DFT results

* AcNiGe2 [Cmcm]: DFT (r2SCAN) density 8.53 g/cm³, E_hull (compound itself excluded from the hull) 62 meV per atom, cohesion energy 4.65 eV per atom, electronic density of states at the Fermi level N(EF) 0.51 per eV per atom
* BaAl2 [Imma]: DFT (PBE) density 3.89 g/cm³, E_hull (compound itself excluded from the hull) 4 meV per atom, cohesion energy 3.17 eV per atom, electronic density of states at the Fermi level N(EF) 0.14 per eV per atom
* tetragonal AlRu4Si3 [I4/mmm, no. 139]: DFT (r2SCAN) density 8.59 g/cm³, E_hull (compound itself excluded from the hull) -3 meV per atom, cohesion energy 6.08 eV per atom, electronic density of states at the Fermi level N(EF) 0.17 per eV per atom
* Na3VO4 [Pmn21]: DFT (r2SCAN) density 2.61 g/cm³, E_hull (compound itself excluded from the hull) -82 meV per atom, cohesion energy 4.75 eV per atom; vs experimental value: Na3VO4 (cubic): density = 2.722 g/cm³
* Sc3TiGeAs3 [Pm-3m]: r2SCAN+rVV10 density 5.11 g/cm³, E_hull (compound itself excluded from the hull) 180 meV per atom, cohesion energy 5.05 eV per atom, electronic density of states at the Fermi level N(EF) 0.36 per eV per atom
* hexagonal Al5Co2 [P63/mmc, no. 194]: DFT (r2SCAN) density 4.45 g/cm³, E_hull (compound itself excluded from the hull) -17 meV per atom, cohesion energy 4.32 eV per atom, electronic density of states at the Fermi level N(EF) 0.12 per eV per atom; vs experimental value: density = 4.329 g/cm³ (X-ray)
* VOsB4 [P63/mmc]: DFT (r2SCAN) density 9.17 g/cm³, E_hull (compound itself excluded from the hull) 286 meV per atom, cohesion energy 6.48 eV per atom, electronic density of states at the Fermi level N(EF) 0.41 per eV per atom
* calcite calcium carbonate: r2SCAN+rVV10 density 2.75 g/cm³, E_hull (compound itself excluded from the hull) 10 meV per atom, cohesion energy 6.17 eV per atom; vs experimental value: density = 2.71 g/cm³ (calcite, at STP), cohesive energy = 2849.3 kJ/mol (298 K, enthalpy of atomisation at 298.15 K)
* orthorhombic HIMgO [Pnma, no. 62]: r2SCAN+rVV10 density 4.00 g/cm³, cohesion energy 3.76 eV per atom
* InBS3 [Cc]: DFT (r2SCAN) density 3.85 g/cm³, E_hull (compound itself excluded from the hull) 82 meV per atom, cohesion energy 4.04 eV per atom
* Ra3Pd8 [R3m]: DFT (r2SCAN) density 10.20 g/cm³, E_hull (compound itself excluded from the hull) 52 meV per atom, cohesion energy 3.76 eV per atom, electronic density of states at the Fermi level N(EF) 0.79 per eV per atom
* tetragonal BeBiHf [P4/nmm, no. 129]: r2SCAN+rVV10 density 10.34 g/cm³, E_hull (compound itself excluded from the hull) 517 meV per atom, cohesion energy 4.15 eV per atom, electronic density of states at the Fermi level N(EF) 0.72 per eV per atom
* tetragonal LaPa8Th [P4/nmm, no. 129]: DFT (r2SCAN) density 13.82 g/cm³, E_hull (compound itself excluded from the hull) 51 meV per atom, cohesion energy 6.04 eV per atom, electronic density of states at the Fermi level N(EF) 2.06 per eV per atom
* hexagonal Ca3Cu2P2S [P63/mmc, no. 194]: r2SCAN+rVV10 density 3.65 g/cm³, cohesion energy 4.48 eV per atom
* cubic CTiZr [F-43m, no. 216]: DFT (r2SCAN) density 5.38 g/cm³, E_hull (compound itself excluded from the hull) 52 meV per atom, cohesion energy 6.69 eV per atom, electronic density of states at the Fermi level N(EF) 0.32 per eV per atom
* trigonal H2O6P2Th [P-3m1, no. 164]: r2SCAN+rVV10 density 4.22 g/cm³, E_hull (compound itself excluded from the hull) 14 meV per atom, cohesion energy 5.64 eV per atom
* monoclinic mercury tungstate [C2/c, no. 15]: r2SCAN+rVV10 density 9.31 g/cm³, E_hull (compound itself excluded from the hull) -35 meV per atom, cohesion energy 5.16 eV per atom; vs experimental value: density = 9.212 g/cm³ (monoclinic)
* Ba3Se4I2 [C2/c]: r2SCAN+rVV10 density 5.05 g/cm³, E_hull (compound itself excluded from the hull) -6 meV per atom, cohesion energy 4.07 eV per atom
* rhombohedral C8Cs3 [R-3m, no. 166]: DFT (r2SCAN) density 2.45 g/cm³, E_hull (compound itself excluded from the hull) 14 meV per atom, cohesion energy 5.78 eV per atom, electronic density of states at the Fermi level N(EF) 0.43 per eV per atom
* hexagonal Al3La6Ni4RuSn [P-6m2, no. 187]: DFT (r2SCAN) density 6.67 g/cm³, E_hull (compound itself excluded from the hull) 36 meV per atom, cohesion energy 4.70 eV per atom, electronic density of states at the Fermi level N(EF) 0.87 per eV per atom
* CrB-type vanadium monoboride [Cmcm, no. 63]: DFT (r2SCAN) density 5.72 g/cm³, E_hull (compound itself excluded from the hull) -56 meV per atom, cohesion energy 6.35 eV per atom, electronic density of states at the Fermi level N(EF) 0.28 per eV per atom; vs experimental value: density = 5.44 g/cm³ (CrB type, pycnometry)
* tetragonal Al8Pt3Ti2 [P4/mmm, no. 123]: DFT (r2SCAN) density 6.80 g/cm³, E_hull (compound itself excluded from the hull) 45 meV per atom, cohesion energy 5.03 eV per atom, electronic density of states at the Fermi level N(EF) 0.38 per eV per atom
* orthorhombic F11PrZr2 [Ibam, no. 72]: DFT (r2SCAN) density 4.08 g/cm³, E_hull (compound itself excluded from the hull) 10 meV per atom
* triclinic ClHgI3 [P1, no. 1]: r2SCAN+rVV10 density 5.68 g/cm³, cohesion energy 1.61 eV per atom